We ran GGA-PBEsol on V_{Sn}⁰ in half-Heusler AuMgSn (F-43m, cubic) (24-atom supercell) (remark: doubtful) and found that its DOS near E_F (about ±0.4 eV) is 0.351 states/eV per atom.